crystal	symmetry	system	method	remark	result	experiment
AlBP2	C2/m, #12	-	PET-OMAD-S (machine-learned potential)	-	enthalpy of formation -0.21 eV per atom	-
Sb4Se3S3	P2/m, #10	-	PBE+D3(BJ)	-	average distance d_avg from S to the 3 nearest atoms 2.745 angstrom	-
CuPt-ordered InGaP2	R3m, #160	Cd_In, substitution level 1/7	r2SCAN+D3(BJ)	-	calculated width of the largest electronic gap close to EF 1.103 eV; calculated HOMO-LUMO energy gap ΔEHL 0.000 eV	undoped InGaP2 (CuPt-ordered, R3m): band gap 1.8 eV (298 K, approximate, spontaneously ordered sample)
Ga5AlSb6	C222, #21	Si_Sb (next to 1 Al and 3 Ga), dopant: Si, 16.7%	PBE+D3(BJ)	-	calculated width of the largest electronic gap close to EF 0.464 eV; calculated HOMO-LUMO energy gap ΔEHL 0.000 eV	-
MgZnO2	R-3m	(10-10) surface, 3.5 Å film	DFT (LDA)	-	electron affinity (EA) 3.91 eV	-
CdZn3O4	R3m, #160	Al_Zn (site 2 of 3), substitution level 1/12	DFT-PBE	-	substitution energy -3.20 eV	-
CoAgCu2	P4/mmm	(110) surface, 7.6 Å film	DFT-PBE	-	surface formation energy 1.24 J/m2	-
orthorhombic MgSiN2	Pna2_1, #33	neutral V_N (site 1 of 2), 32-atom host supercell	DFT-PBE	-	M_tot per cell 0.999 Bohr magnetons; largest on-site spin moment 0.140 Bohr magnetons	-
Ge3Si5	Pm	-	GW (G0W0@PBE)	-	calculated VBM–CBM gap 0.99 eV	-
HfTeS2	-	sheet	DFT (LDA)	-	average DOS within approximately ±0.4 eV of the Fermi level 0.115 states/eV per atom	-
In2Ga3N5	R3m, #160	neutral V_N (site 1 of 5), vs. pure elements, 30 atoms/cell	DFT-PBE	doubtful: it includes the strain energy of another functional's geometry	energy of formation 0.63 eV	-
(001)-oriented PdNiSi2 surface	P2_1, #4	t_film = 4.6 Å	DFT-PBE	doubtful: it includes the strain energy of another functional's geometry	surface formation energy 0.67 J/m2	-